| Compound | Space group | Method | Result |
|---|---|---|---|
| FeMoNi2 | I4/mmm, tetragonal | r²SCAN | Mo magnetic moment -0.51 μB; Fe magnetic moment 2.70 μB; Ni magnetic moment -0.14 μB |
| CoGeIrMn | F-43m, cubic | r²SCAN | Mn magnetic moment 3.48 μB; Co magnetic moment 1.48 μB; Ir magnetic moment 0.19 μB |